DFT results

Q: What does HSE06 hybrid DFT give for the Pt_Rh defect in intermetallic SrRhZnIn [#160] (substitution level 1/8)?
A: The substitution energy E_sub is -0.76 eV.

Task: estimate the r2SCAN+rVV10 result for S substituting for O (site 3 of 3) in Ta2Cr2O11 [R-3m] (1 in 22).
Answer: average distance from the impurity site to its closest neighbour 2.077 Å and volume change per atom 3.162 %

Q: What does HISS give for the (100) surface of ScGa [Cmcm] (4.0 Å film) (remark: doubtful: it includes the strain energy of another functional's geometry)?
A: The γ_surf is 1.68 J m⁻².

Task: estimate the r2SCAN-L result for Nb substituting for Ti (15-fold site) in Ti3Pt2Si3 [Cmcm] (1 in 18).
Answer: mean density of states in a window of roughly ±0.4 eV centred on E_F 0.574 states/eV per atom

Task: estimate the HSE06 hybrid DFT result for the (010) surface of CuGa2AsSe2 [#36] (10.3-Å-thick slab).
Answer: average nearest-neighbor distance ⟨d_NN⟩ 2.385 Å, separation of the film's two opposite outermost atomic planes 8.656 Å and min. internuclear distance 2.337 Å

Q: What does GGA-PBEsol give for CdCa4O5 [C2/m]?
A: The formation enthalpy is -2.69 eV per atom.

Task: estimate the DFT-LDA result for the Ag_Si^× defect (site 2 of 2) in La2AgSi3 (lanthanum silver silicide) [#69] (24-atom supercell).
Answer: mean density of states in a window of roughly ±0.4 eV centred on E_F 0.484 states/eV per atom

Task: estimate the r2SCAN meta-GGA result for Cd4Pt4Si3Ge [#6].
Answer: density ρ 11.17 g/cc, average nearest-neighbor distance ⟨d_NN⟩ 2.590 Å, length of lattice vector a 6.713 Å, cell parameter along the b axis 3.859 Å, length of lattice vector c 7.960 Å and interaxial angle β in the conventional cell 90.51 °

Q: What does OFR2 give for the (100) surface of intermetallic Ag3In [#59] (7.1-Å-thick slab)?
A: The mean density of states in a window of roughly ±0.2 eV centred on E_F is 0.471 states/eV per atom.

Task: estimate the HISS+SOC result for HfP2O6F2 [#164].
Answer: calculated energy gap 7.82 eV

Q: What does GGA-PBEsol give for FeIr2Pd [R3m]?
A: The cell volume per atom is 13.4 Å³/atom.

Q: What does GW (G₀W₀@PBEsol) give for the O_i^× defect in CdZnS2 (cadmium zinc sulfide) [#115] (32-atom supercell)?
A: The calculated widest band gap in the vicinity of the Fermi level is 1.841 eV and the calculated E_gap (HOMO-LUMO) is 1.841 eV.

Q: What does r2SCAN+rVV10 give for a 2D form of Ni5AlSe2 (nickel aluminum selenide) [#139] (layer count 2)?
A: The mean density of states in a window of roughly ±0.2 eV centred on E_F is 0.449 states/eV per atom.

Q: What does SOGGA11 give for UAsSb [#129]?
A: The mean density of states in a window of roughly ±0.4 eV centred on E_F is 1.954 states/eV per atom and the highest spin moment of any atom is 1.589 Bohr magnetons.

Task: estimate the BEEF-vdW result for full-Heusler MnCo2Sn.
Answer: mean density of states in a window of roughly ±0.4 eV centred on E_F 0.454 states/eV per atom, spin polarization around the Fermi energy 43.06 % and highest spin moment of any atom 3.204 Bohr magnetons
When it is measured, the ordered moment is 4 μB (L2_1, for Mn).

Task: estimate the GGA-PBEsol result for Y3InO (yttrium indium oxide) [#221].
Answer: mean density of states in a window of roughly ±0.4 eV centred on E_F 0.583 states/eV per atom

Q: What does HSE06 hybrid DFT give for Zr6Zn5In [Immm]?
A: The mean density of states in a window of roughly ±0.4 eV centred on E_F is 0.484 states/eV per atom.

Task: estimate the HSE12 result for the (10-10) surface of intermetallic Sr6ZnBi2 [#189] (22.9-Å-thick slab).
Answer: work function 2.53 eV

Q: What does MS2 give for the (10-10) surface of BaMg2FeH8 (barium magnesium iron hydride) [#164] (7.8-Å-thick slab)?
A: The VBM depth below vacuum is 4.19 eV.

Q: What does SCAN+rVV10 give for the (100) surface of intermetallic HfTa6Mo2 [#12] (9.8-Å-thick slab) (remark: doubtful: it includes the strain energy of another functional's geometry)?
A: The γ_surf is 3.38 J m⁻².

Task: estimate the PET-OMAD-S (machine-learned potential) result for intermetallic ZrRu17 [#187] (pair in the far arrangement).
Answer: defect–defect interaction energy (negative if attractive) 0.099 eV

Task: estimate the r2SCAN meta-GGA result for Sr3Pt [R-3c].
Answer: cell volume per atom 42.9 Å³/atom

Task: estimate the GGA-PBEsol result for Ba2Au6SiGe [#99].
Answer: cell volume per atom 22.7 Å³/atom

Task: estimate the HSE12 result for a 2D form of HfS2 (hafnium sulfide) [#166] (layer count 4).
Answer: calculated energy gap 2.26 eV
When bulk HfS2 (P-3m1) is measured, the band gap is 2.0 eV (indirect).